adsorbate-free Si(001)-(2×1) strained biaxially by +1.5% in the surface plane, reaction SiH4(g) → SiH3* + H* (dissociative adsorption) at the two atoms of one dimer (bare Si and bare Si), 2.44 nm² surface cell by r2SCAN+rVV10 -> change in activation energy on including ZPE, with the adsorbed state as the initial state -0.02 eV, ZPE contribution to the saddle-point energy relative to the separated reactants 0.02 eV, zero-point energy correction to the adsorption energy before reaction 0.04 eV, ZPE correction to the reaction energy, separated reactants → product 0.06 eV
hydroxylated monoclinic HfO2(-111) with 2.3×10¹⁴ terminal and 2.3×10¹⁴ bridging OH/cm², etch step *Hf + *OH + HCl(g) → *Hf-Cl + H2O(g) (HCl turning OH into H2O), 1.31 nm² surface cell by r2SCAN+rVV10 -> ZPE(TS) − ZPE(adsorbed state) -0.06 eV, change in zero-point energy from the separated reactants to the transition state 0.01 eV, zero-point correction to the adsorption energy before reaction 0.06 eV
monolayer MoS2, with one top S in 16 missing, etch step CCl4(g) → CCl3 (near the surface, with no covalent bond to it) + Cl (on 3 Mo) (CCl4 breaking its C-Cl bond), 1.40 nm² surface cell by r2SCAN+rVV10 -> ZPE(TS) − ZPE(adsorbed state) -0.02 eV, change in zero-point energy from the separated reactants to the transition state -0.01 eV, zero-point correction to the adsorption energy before reaction 0.01 eV
amorphous InGaZnO4 with 6.9×10¹⁴ OH/cm², reaction O-AlMe2* + H2O → O-AlMe(OH)* + CH4 (co-reactant's ligand exchange; following O-H* + AlMe3 → O-AlMe2* + CH4; the grafted Al is bonded to one O and one OH of the surface), 1.16 nm² surface cell by r2SCAN+rVV10 (remark: one patch of a glass that a learned potential made; other bonds change too) -> change in activation energy on including ZPE, with the adsorbed state as the initial state -0.09 eV, ZPE contribution to the saddle-point energy relative to the separated reactants 0.03 eV, ΔZPE of reaction (separated reactants → separated products) 0.08 eV